According to r2SCAN+rVV10, ZrO₂ in the polar orthorhombic Pca2_1 structure with Y replacing 6.25% and Ce replacing 3.12% of the cations, charge-balanced by vacancies on 1.56% of the O sites (cell relaxed to zero stress, single Zr₂₉Y₂CeO₆₃ SQS, all units switched together through Pbcm, oxygen penetrating the cation planes) (remark: this method missed its lab check; real films switch at far lower fields) has a theoretical intrinsic coercivity from the steepest slope of the polarization-reversal path, forward of 13.5 MV/cm and a homogeneous-switching coercive field from the path's steepest slope, backward of 17.0 MV/cm. According to rev-vdW-DF2, the reaction Rh(acac)(CO)2* → Rh(acac)(CO)* + CO* on Rh(111) precovered with 3.8 NH per nm² (1.57 nm² cell, acac: acetylacetonate) has a length of the breaking Rh-C bond in the transition state of 2.88 Å, a magnitude of the imaginary frequency at the transition state in the rigid-slab approximation of 167 cm-1, a Q_ads^TS (Bader, net) of -0.47 e and a ZPE correction to the forward barrier of -0.03 eV. According to rev-vdW-DF2, CH₃NC(CH₃)NCH₂ on the Co/Si-terminated (100) surface of CoSi at an initial SiCl coverage of 6.8 nm⁻² (slab cell with a surface area of 1.17 nm²) (remark: the layer rearranges into a higher form than its reference, and a lower one may exist; an adsorbed state may be short-lived; the layer has a lower arrangement that the search missed) has a minimum bond length from adsorbed-species carbon to surface silicon of 1.95 Å, a minimum bond length from adsorbed-species nitrogen to surface cobalt of 1.95 Å, a minimum bond length from adsorbed-species nitrogen to surface silicon of 1.85 Å, a longest C-N bond length in the adsorbate of 1.47 Å and a r(C–C) within the adsorbate of 1.49 Å. According to HSE06 on r2SCAN geometries, an O atom (bonded to 4 In; 3.77 Å from the defect) at an O vacancy (charge 0; the missing O was bonded to 3 In; nearest metals In at 1.7 Å, In at 2.0 Å, In at 2.6 Å, Zn at 3.3 Å and In at 3.6 Å) in amorphous In-Ga-Zn-O (In:Ga:Zn = 3:1:1) (remark: such values missed their lab check; a learned potential made the glass) has a C_Q(¹⁷O) of -3.33 MHz. At the a collision-limit estimate on ωB97M-V//PBE0-D3(BJ) level, the gas-phase reaction ScCp2(vinyl) → ScCp2 + vinyl (remark: not checked against measurements) shows a log10 of an upper bound on the high-pressure rate constant in s⁻¹ at 200 °C of -13.4, a log10 of an upper bound on the high-pressure rate constant in s⁻¹ at 300 °C of -7.7 and a log10 of an upper bound on the high-pressure rate constant in s⁻¹ at 400 °C of -3.7. According to LC-ωPBE-D3(BJ)/SMD//B3LYP-D4, the cleavage of the Si–N bond by aqueous OH⁻ in the Si(OH)₃-NHSi(CH₃)₃ cluster model of SiCN (3 extra explicit H2O, [etchant] = 1 M, associative pathway) (remark: this method missed its lab check) has a ΔG(separated reactants → reactant complex) at 25 °C of -0.4 kJ/mol, a Gibbs free energy change at 25 °C from the separated reactants to transition state 1 (Si-O bond-forming step) of 49.2 kJ/mol, a free energy of intermediate 1 (adduct) at 25 °C with respect to the separated reactants of 30.7 kJ/mol, a free energy of the hydrogen-transfer transition state TS2 with respect to the isolated reactants at 25 °C of 56.2 kJ/mol, a relative Gibbs energy of the adduct INT2 (25 °C, separated reactants as zero) of 34.5 kJ/mol and a TS3 free energy vs. free reactants (H transfer with Si-N bond rupture, 25 °C) of 42.1 kJ/mol. At the rev-vdW-DF2 level, Me-amd adsorbed on Al-terminated θ-CuAl2(001) precovered with 8.2 N per nm² (1.46 nm² cell, Me-amd: N,N'-dimethylacetamidinate) (remark: the surface itself rearranges; the search may have missed a lower arrangement of the layer; may include a further rebuilding of the surface) shows a Bader charge on the adsorbate (net) of -0.91 e, a work function change upon adsorption, ΔΦ of -0.75 eV and a highest harmonic vibrational frequency of the adsorbate of 3088 cm-1. At the r2SCAN+rVV10 level, a freestanding (100)-oriented Hf₀.₅Zr₀.₅O₂ thin film 6 cation layers thick, cut from the ferroelectric orthorhombic Pca2_1 phase (Ps along c, interleaved Hf and Zr atomic layers, double-sided H₂O adsorption, 3 per side per 26 Å² cell) (remark: not checked against measurements) shows a mean Bader charge of H2O bound to no cations (at the polarization's negative face) of -0.02 e.